{"formula": "Fe₂Zr₃Si₄ (010)", "sg": "C2/m", "case": "film 3.9 angstroms in thickness", "xc": "HISS", "theoretical bandgap energy [eV]": 0.00}
{"formula": "Zr3NbFe4P4", "sg": "Pm", "xc": "HSE06 hybrid DFT", "electronic DOS in a window of about ±0.4 eV centered on the Fermi energy [states/eV per atom]": 0.323, "formation energy referenced to the Pnma phases of ZrFeP and NbFeP [meV per atom]": -1.576}
{"formula": "Fe₂Pd₈Al (100)", "sg": "C2/m", "case": "film 13.2 angstroms in thickness", "xc": "r2SCAN meta-GGA", "electronic DOS in a window of about ±0.2 eV centered on the Fermi energy [states/eV per atom]": 0.552, "spin polarization near the Fermi level [%]": -50.65, "highest spin magnetic moment among all atomic sites [μ_B]": 3.562}
{"formula": "rutile (TiO₂)", "lab value": "bulk modulus = 215 GPa (rutile)", "xc": "HSE06 hybrid DFT", "bulk modulus K [GPa]": 241}
{"formula": "Hf₂Ta₂Se₇Te", "sg": "Pm", "case": "neutral vacant selenium site (VSe) (site 3 of 7), 24 atoms per supercell", "xc": "r2SCAN+D3(BJ)", "mean radial shift ⟨Δr⟩ of the defect's first neighbours (negative if inward) [Å]": 0.428, "maximum atomic displacement in the host lattice [Å]": 0.512}
{"formula": "TaW₃S₇Te", "sg": "P1", "case": "iodine at the sulfur position (IS) (site 3 of 7), substituted fraction x = 1/14", "xc": "optB88-vdW", "electronic DOS in a window of about ±0.4 eV centered on the Fermi energy [states/eV per atom]": 0.193}
{"formula": "KRhSe₂ (10-10)", "sg": "P-3m1", "case": "film 13.2 angstroms in thickness", "xc": "HSE06 hybrid DFT", "ionization energy [eV]": 4.38}
{"formula": "HfMoN", "sg": "P4/nmm", "xc": "MS0", "electronic DOS in a window of about ±0.4 eV centered on the Fermi energy [states/eV per atom]": 0.384}
{"formula": "RuCu₃Zn₄", "sg": "P4/mmm", "case": "aluminum at the zinc position (AlZn), substituted fraction x = 1/16", "xc": "OFR2", "electronic DOS in a window of about ±0.4 eV centered on the Fermi energy [states/eV per atom]": 0.381}
{"formula": "SiSe2", "sg": "Ibam", "case": "Sn substituting for Si, 6.25% Sn", "lab value": "undoped SiSe2 (phase not stated): band gap = 2.4 eV", "xc": "HSE06+D3", "theoretical max. energy gap near E_F [eV]": 2.708, "theoretical ε(lowest unoccupied) − ε(highest occupied) [eV]": 2.708}
{"formula": "Sr₆As₃P", "sg": "Cm", "xc": "HSE06 hybrid DFT", "remark": "doubtful: it includes the strain energy of another functional's geometry", "formation energy referenced to the P-3m1 phases of Sr₃P₂ and Sr₃As₂ [meV per atom]": 1.937}
{"formula": "RuAg₆Ir₂", "sg": "Immm", "xc": "DFT (PBEsol)", "ρ [g/cm³]": 13.35, "average nearest-neighbour interatomic distance [Å]": 2.619, "a [Å]": 4.183, "b-axis lattice constant [Å]": 7.919, "unit-cell edge length c [Å]": 8.507, "average distance from Ir to its 12 nearest neighbors [Å]": 2.813}